Computed values

Within binary-encounter-Bethe (BEB) theory on G0W0 levels//ωB97X-D3(BJ), gaseous CrO (name: chromium monoxide) (remark: not checked against measurements) is found to have a σ_max (total electron-impact ionization) of 6.20 Å² and an electron impact energy at maximum σ_ion of 86 eV.
Within rev-vdW-DF2, the band of the umbrella of CH3 bonded to Al (the lower in wavenumber of 2 such; one mode per cell) at the reacting site before the step AlMe2* → AlMe* + Me* (earlier: AlMe3 monomer dissociates at its bond to Me) on bare amorphous InGaZnO4 (1.2 nm² cell) (remark: not checked against measurements; one small patch, and a learned potential made the glass) is found to have an IR band intensity per simulation cell (electric field along the surface normal) of 0.3 km/mol.
Within r²SCAN with HSE06 band edges, a substitutional cobalt impurity at the magnesium site in MgZn7Se8 (F-43m) (ordered phase of the alloy) (remark: such peaks were too low in GaN; this method missed its lab check on levels) is found to have a vertical emission energy for radiative hole capture by the -1 state of 2.16 eV.
the aqueous cleavage of the Ge-O bond of GeH(SiH3)2-OH (a cluster model of SiGe) by water (3 further explicit waters, in pure water, associative path) was studied in ωB97M-V/SMD//B3LYP-D4 (remark: this method missed its lab check; in ωB97M-V/SMD it lies below a neighboring minimum, so is no barrier from that side), where its ΔG(separated reactants → TS1) for Ge-O formation with 2 H transfers at 25 °C equals 100.2 kJ/mol and its G_rel of the second TS (Ge–O bond rupture with 2 H transfers, 25 °C, isolated reactants = 0) equals 100.1 kJ/mol.
Within HSE06 ΔSCF, an O atom (bonded to 2 Si at 1.64 to 1.65 Å with an angle of 139°; 2.3 Å from the defect's centre; 2.6 Å into the amorphous SiO2 from the interface at the Ga face (0001) of GaN) at an O vacancy (charge 0; 0.7 Å into the amorphous SiO2 from the interface at the Ga face (0001) of GaN) in a stack of SiO2 on the polar faces of GaN (remark: atoms' shifts narrowly missed their lab check; one small model of the interface) is found to have an E_B − ⟨E_B⟩ for O 1s (average taken inside the amorphous SiO2 without the defect) of -0.32 eV.
Within HSE06, one Cl atom replacing one O atom in amorphous In-Ga-Zn oxide (In:Ga:Zn atomic ratio 1:4:1) (first shell of the O site before the defect is introduced: Ga at 1.91 Å, Zn at 1.92 Å, In at 2.44 Å) (remark: a learned potential made the glass; not checked against measurements; one site in one model) is found to have a Fermi level, counted upwards from the conduction band minimum, at which the ion takes two electrons and parts into a neutral O vacancy and a distant ion (charge +1) of 0.66 eV.
antipolar o-Hf0.5Zr0.5O2 (Pbca) (film constrained in plane to the (101) net of the polar phase, biaxially strained by +2%, own lowest-energy orientation, alloy modeled by one Hf16Zr16O64 SQS) was studied in LDA (remark: not checked against measurements), where its relative energy with respect to the ferroelectric Pca2_1 film equals -7.7 meV per formula unit.
Within ωB97M-V//ωB97X-D3(BJ), the gas-phase dissociative ionization e⁻ + Ti(vinyl)(NMe2)3 → Ti(NMe2)3⁺ + C2H3 + 2 e⁻ (remark: not checked against measurements) is found to have a thermochemical threshold E_th(0 K) of 8.84 eV.
the first transition structure for H3O⁺-assisted scission of the Si-Ge bond of SiH2(OH)-GeH3, a molecular model of SiGe, by HF in water (3 further explicit waters, etchant at 1 mol/L, its parts already together, associative path; at this point: Si-F forms and H transfer) was studied in ωB97M-V/SMD//B3LYP-D4, where its Wiberg bond index (WBI) for the Si-Ge bond to the departing group equals 0.87, its intrinsic atomic orbital (IAO) charge on the Si center equals 0.99 e, its IAO charge on the leaving Ge equals 0.08 e and its Wiberg bond order (WBO) of the forming silicon–fluorine bond equals 0.22.
a single interstitial Rh atom in a-Zr2Al2O7 (net charge +2, Fermi energy at midgap, cell average over ground-state sites) was studied in r2SCAN (remark: not checked against measurements; a learned potential made the glass), where its solution energy with bulk rhodium as the reference state equals 2.45 eV and its incorporation energy relative to an isolated Rh atom equals -2.95 eV.
Ca on Ga's site next to a vacancy of Ga in beta-Ga2O3 (C2/m) (charge -1, spin 1/2, on the Ga site with 4 O at a mean 1.84 Å and the Ga site with 6 O at a mean 2.00 Å, about C1 symmetry, nucleus: Ga with 5 O at 1.87 to 2.05 Å, 3.85 Å from the atom with the most spin) was studied in r²SCAN on HSE06 geometries (remark: the isotropic part lacks core polarization; in a test radical the isotropic part was over 25% off the all-electron value), where its isotropic hf interaction constant a of ⁶⁹Ga equals -7.53 MHz and its b(⁶⁹Ga) (axial hf term, A∥ = a + 2b) equals 0.61 MHz.
Within transition-state theory on RPBE with r²SCAN+rVV10's prefactor, Ru/Pt(100), single adatom at a close-packed step (remark: the same calculation in r2SCAN+rVV10 missed its lab check on barriers) is found to have a Γ_hop per path on the terrace at 25 °C of 3.6e-07 s⁻¹, a Γ_hop per path on the terrace at 100 °C of 0.0023 s⁻¹, a Γ_hop per path on the terrace at 250 °C of 51 s⁻¹ and a Γ_hop per path on the terrace at 400 °C of 13000 s⁻¹.
An ordered monolayer of the carboxylic acid C13H23F3O2 (R-COOH → RCOO* + ½ H2, R = 12,12,12-trifluorododecyl) on clean iridium (111) surface (grafting density 4.49 molecules/nm², 2 per simulation cell) was studied in rev-vdW-DF2 (remark: this kind of calculation missed its lab check; such tilts were far too large), where its mean tilt angle θ of the tails relative to the surface normal equals 38.5 deg.
interstitial H near the interface of SiO2 on the polar faces of 4H-SiC (model 3) (2.0 Å into the amorphous SiO2 from interface 2, the C face, (000-1), of 4H-SiC against SiO2, bonded to 1 C at charge +1, bonded to 1 C at charge -1, Fermi level at the VBM of 4H-SiC, against H2 molecules) was studied in HSE06 (remark: one site in one model; includes a wider rearrangement of the stack; its depth differs with its charge; not checked against measurements), where its defect formation energy in charge state -1 equals 1.38 eV.
Within rev-vdW-DF2, H2 adsorbed on Rh(211) precovered with 2.2 acac per nm² (1.78 nm² cell, acac: acetylacetonate) (remark: a rough estimate, and no saddle) is found to have an adlayer penetration energy, referenced to the gas-phase molecule of 0.19 eV.
Within a mean-field microkinetic model on rev-vdW-DF2 (worse than guessing on published processes), thermal ALD of TiAl on Al-terminated γ-TiAl(110) from TiCpCl3, then AlCl3, then H2 (doses: 10 Pa for 2 s then 100 Pa for 10 s then 100 Pa for 10 s, with 5 s purges) (remark: this model missed its lab check; the model has no sink for the precursor's carbon, so any that stays limits growth; saturation is unsure, as dense layers rebuild the surface; no growth of TiAl, with solid TiCl2 favoured; that may be false, as this functional puts deposition too far uphill; not yet steady) is found to have a net Al GPC at 100 °C of 0.0066 atoms/nm² and a net Ti GPC at 100 °C of 0.00 atoms/nm².
the gas-phase dissociative ionization e⁻ + SiMe3(NHtBu) → SiMe3 + NHtBu⁺ (rearranged) + 2 e⁻ was studied in CCSD(T)//ωB97X-D3(BJ) (remark: not checked against measurements), where its thermochemical threshold E_th(0 K) equals 9.44 eV.
Intact adsorbed HfCl4 on bare monoclinic HfO2(001) (coverage 0.95 per nm²) was studied in r²SCAN on r²SCAN+rVV10 geometries (remark: the surface is metastable, as it has a lower form; partly dissociated, with a bond stretched by over 18%; a bond of the surface opens), where its vacuum level with the adsorbate relative to that of the adsorbate-free surface equals 0.84 eV.
Within ωB97M-V//r²SCAN+rVV10, SiH(NMe2)3 adsorbed on bare GaN(10-10) (coverage 1.01 per nm², reacted: split into SiC4H13N2 (on Ga and N) and C2H6N (on Ga), 1 Si-N bond opened) (remark: not checked against measurements; other products may be lower) is found to have a ΔE_ads, reactive, from the gas phase (exothermic < 0) of -3.73 eV.
Within r2SCAN, a Ge vacancy with added H near the interface of pseudomorphic Si0.5Ge0.5 on Si(001) (3.5 Å into the Si0.5Ge0.5 from interface 1) (remark: one site in one model; a nearby site is lower; a lower state of another sort isn't counted; not checked against measurements) is found to have a binding energy of H referenced to interstitial H (8.1 Å into Si0.5Ge0.5), Fermi energy at the VBM of Si0.5Ge0.5, positive = bound of 2.03 eV.
the reaction Co(tmeda)Cl2* → Co(tmeda)Cl* + Cl* on Co/Si-terminated CoSi(100) precovered with 3.8 I per nm² (1.56 nm² cell, tmeda: tetramethylethylenediamine) was studied in optB88-vdW//rev-vdW-DF2 (remark: the same calculation in rev-vdW-DF2 missed its lab check on clean surfaces' barriers; the search may have missed a lower arrangement of the layer; the clean surface was searched harder than the layer; it binds differently on the clean surface), where its transition-state destabilisation relative to the clean surface, both energies referenced to the gas (positive = less stable) equals 1.24 eV.
Within r²SCAN+rVV10, the reaction O-AlMe(OiPr)* + OH → O-Al(OiPr)(CH2)* + H2O (hydrogen abstraction by a radical; following O-H* + AlMe2(OiPr) → O-AlMe(OiPr)* + CH4; the grafted Al is bonded to one O and one OH of the surface) on SiO2(101) (α-cristobalite, 4.9 single silanols/nm²) (simulation box cross-sectional area: 1.63 nm2) is found to have a pre-reaction HOMO level of the slab relative to E_vac of -6.75 eV, an energy of the slab's lowest unoccupied state relative to the vacuum level before reaction of -1.47 eV, a highest occupied level of the slab relative to the vacuum level after the reaction and removal of any gaseous product of -5.99 eV and a vacuum-referenced LUMO level of the slab after the step and desorption of any gaseous product of -2.88 eV.
A substitutional magnesium impurity at the indium site paired with a substitutional nitrogen impurity at the oxygen site in bixbyite indium sesquioxide (Ia-3) (minimum-energy configuration at every charge state) was studied in r2SCAN (remark: not checked against measurements), where its Ω_rel for q = +2 with E_F at the valence-band maximum equals 4.4 Å^3 and its defect relaxation volume in charge state +2 at E_F = E_CBM equals 15.2 Å^3.
Within RPBE on rescaled r²SCAN geometries, an unsupported (110) film with a thickness of 1.12 nm, made of HfN (hafnium mononitride) (Fm-3m) (number of atomic layers: 7, T: 300 K, transport axis: [1-10]) (remark: not checked against measurements) is found to have a width-normalized ballistic conductance of 11.7 G₀/nm, a ballistic conductance per unit cross-sectional area of 0.802 ×10¹⁵ S/m², a specific ballistic conductance (G/A) divided by its bulk value of 0.709, a ratio of electrical conductivity to that of the bulk for a common constant relaxation time of 0.440 and a majority-spin ballistic conductance fraction G_maj/(G_maj + G_min) of 58 %.